First-principles data

## CH adsorbed on Ir(111) precovered with 7.8 O per nm², 1.03 nm² cell
rev-vdW-DF2 results
d_min(C–Ir), adsorbate C to surface Ir: 2.01 Å
C-H bond length of the adsorbed species: 1.10 Å